DFT results

When a Ga atom (neighbours O at 1.83, 1.83 and 1.85 Å; nearest metal Zn at 2.88 Å; 1.82 Å from the defect) with the most spin in its sphere at an O vacancy (charge +1; the missing O was bonded to 1 In and 2 Ga; nearest metals Ga at 1.8 Å, Ga at 1.8 Å, In at 2.3 Å, Zn at 3.1 Å and Ga at 3.4 Å) in a-InGaZnO (In:Ga:Zn = 1:1:2) is calculated with LAK on r2SCAN geometries (remark: not checked against measurements; a learned potential made the glass; the isotropic part lacks core polarization; this form is never the stable one in HSE06), the isotropic hyperfine coupling a_iso of gallium-69 is 860 MHz, the smallest-magnitude ⁶⁹Ga A-tensor principal value is 807 MHz, the principal value of A(⁶⁹Ga) with the second-largest magnitude is 810 MHz and the largest-magnitude principal value of the ⁶⁹Ga hyperfine tensor is 962 MHz.

When Ru in P63/mmc (under a constant hydrostatic pressure of 8 GPa, in tension along [2-1-10], other stresses relaxed, stress and strain counted from the hydrostatic state) is calculated with r²SCAN, the true tensile stress at 1% strain is 5.28 GPa, the true tensile stress at 2.5% strain is 12.4 GPa, the true tensile stress at 5% strain is 22.2 GPa, the true tensile stress at 7.5% strain is 28.9 GPa, the true tensile stress at 10% strain is 32.9 GPa and the true tensile stress at 12.5% strain is 33.8 GPa.

When HfO2:Si (Pca2₁, Si on 6.25% of cation sites) (polar-phase (001) in-plane lattice, ε_∥ = +2%, this phase in its lowest-energy epitaxial orientation, single quasirandom Hf30Si2O64 supercell) is calculated with HSE06 on r2SCAN+rVV10 geometries (remark: not checked against measurements), the theoretical energy gap (counting any defect levels) is 6.15 eV.

We ran PBE0-D3(BJ)//ωB97X-D3(BJ) on gaseous AlH2F (name: fluorodihydridoaluminium) and found that its IE_v is 11.45 eV and its adiabatic IE is 10.87 eV.

We ran ωB97M-V/SMD//B3LYP-D4 with no outer waters on [MoF5(H2O)] in aqueous solution (oct., spin mult. 2) and found that its smallest Mo–F Wiberg bond index (WBI) is 0.68, its largest WBI among the Mo–F bonds is 0.80 and its Mo–OH2 Wiberg bond index is 0.39.

When niobium-doped R3m InGaZnO4 with a dopant concentration of 1.4×10²¹ cm⁻³ (11.1% of the gallium sites) (crystalline, Ga and Zn in distinct layers, ordered neutral dopants, lattice constants fixed at pristine r2SCAN values, dopant site symmetry m, SOC neglected) is calculated with TASK on r2SCAN geometries (remark: not checked against measurements; another form is close in energy, and other methods may prefer it), the mean energy of the third-lowest majority-spin Nb d level in the conduction band (above the valence band edge) is 4.45 eV, the bottom of the third-lowest majority-spin Nb d level in the conduction band (above the valence band edge) is 4.00 eV, the top of the third-lowest majority-spin Nb d level in the conduction band (above the valence band edge) is 4.86 eV, the filling of the third-lowest majority-spin Nb d level in the conduction band is 0.0 % and the share on Nb of the third-lowest majority-spin Nb d level in the conduction band is 60 %.

When the reaction Ru(tmm)(CO)3 → Ru(tmm)(CO)2* + CO (Ru(tmm)(CO)3 = tricarbonyl(trimethylenemethane)ruthenium) on amorphous MoO3 with 4.1 OH per nm² (a model of molybdenum's native oxide) (1.46 nm² cell) is calculated with r2SCAN+rVV10 (remark: its electronic state is in doubt; may be too low, as electrons probably enter the slab's coarsely sampled conduction band; one patch of a glass that a learned potential made), the d_TS(Ru–O) of the bond formed in the reaction is 2.40 Å, the Ru–C separation at the saddle point for the bond that breaks is 2.63 Å and the minimum possible magnitude of the transition state's imaginary frequency is 118 cm^-1.

When a surface Zn atom (bonded to 3 O, and to C of the adsorbate; 1.0 Å below the adsorbate-free surface's top heavy atom) beside intact adsorbed AlEt3 on clean amorphous InGaZnO4 (adsorbate coverage of 0.86 per nm²) is calculated with PBEsol ΔSCF on r2SCAN+rVV10 geometries (remark: its lab check passed, but had no case like this; one small patch, and a learned potential made the glass; at best metastable, as a reacted form is lower), the Zn 2p3/2 BE shift from the substrate signal is 0.68 eV.